DFT results

Crystal, Space group, Case, Theory, Remark, Result
InGa5Sb6, P3m1, -2% biaxial strain in the (10-10) plane, DFT (PBEsol), -, "strain-induced change in total energy 7.801 meV per atom; average in-plane normal stress (+ tensile, − compressive) -2.091 GPa"
MgBeCd4Se2Te4, C2, "ε_[010] = -1%, uniaxial", DFT (r2SCAN), -, strain-induced change in total energy 0.259 meV per atom; applied uniaxial stress (σ > 0 for tension) -0.272 GPa
ZrGeO4, Cmmm, "+1.6% biaxial strain in the (010) plane, other dimensions held", AM05, -, "strain-induced change in total energy 10.61 meV per atom; average in-plane normal stress (+ tensile, − compressive) 9.479 GPa"
Rb4HClBr2, P2/m, "uniaxial strain ∥ [001]: -3%, transverse dimensions constant", DFT (PBEsol), -, strain-induced change in total energy 2.471 meV per atom; applied uniaxial stress (σ > 0 for tension) -0.760 GPa
δ-Pd2Al3, P-3m1, +2% biaxial strain in the (11-20) plane, SCAN, doubtful, strain-induced change in total energy 9.908 meV per atom
InGa2AlAs4, Pmm2, under biaxial strain of +2.4% in the (100) plane, SOGGA, -, "strain-induced change in total energy 11.44 meV per atom; average in-plane normal stress (+ tensile, − compressive) 3.200 GPa"
RbTlPdF3Br, Pm, "+2% biaxial strain in the (001) plane, other dimensions held", DFT (r2SCAN), -, "strain-induced change in total energy 3.075 meV per atom; average in-plane normal stress (+ tensile, − compressive) 1.051 GPa"
Cu2CdSiSSe3, Cm, "ε_[100] = +1.6%, uniaxial", DFT (r2SCAN), -, strain-induced change in total energy 1.290 meV per atom; applied uniaxial stress (σ > 0 for tension) 1.192 GPa
calcium metaniobate, C2/m, under biaxial strain of +1% in the (001) plane, BEEF-vdW, -, "strain-induced change in total energy 1.625 meV per atom; average in-plane normal stress (+ tensile, − compressive) 1.954 GPa"
MgBi2Te4, R-3m, [0001]–[1-100] shear strain: +1.2%, GFN1-xTB (tight binding), -, strain-induced change in total energy 0.226 meV per atom; shearing stress 0.273 GPa
Ti2ZrVGe2, P-4m2, "-1.5% biaxial strain in the (001) plane, other dimensions held", PET-OMat-S (machine-learned potential), -, "strain-induced change in total energy 6.617 meV per atom; average in-plane normal stress (+ tensile, − compressive) -4.266 GPa"
Sn6Si3Ge, R3m, -0.5% uniaxial strain along [11-20], DFT (LDA), -, strain-induced change in total energy 0.133 meV per atom; applied uniaxial stress (σ > 0 for tension) -0.363 GPa